Computed values

Formula & Symmetry & Case & Theory & Remark & Net moment [μB per atom] \\
\hline
MnBN2 & P-3m1 & at 8 GPa & LDA & doubtful & 0.00 \\
orthorhombic Fe3 Mo3 Sn2 & Amm2 & - & PBE & - & 0.90 \\
S1 Se1 V1 & - & 2D sheet, at the lattice parameters of MoSSe & PBEsol & - & 0.29 \\
tetragonal Cd1 Cu2 O6 Sn3 & P4mm & (001) biaxial strain, ε = -1.5% & PBE+D3(BJ) & - & 0.02 \\